DFT results

When SiSn [I213] is calculated with PET-OMat-S (machine-learned potential), the volume is 24.4 Å3/atom.

When titanium tantalum antimonide (Ti2TaSb) [P4/mmm] is calculated with SevenNet-0 (machine-learned potential), the volume is 18.5 Å3/atom.

When Sc4AlInN6 [Cmmm] is calculated with DFT (LDA), the volume is 10.8 Å3/atom.

When SrAu2SnS4 [I222] is calculated with DFT-PBEsol, the volume is 24.4 Å3/atom.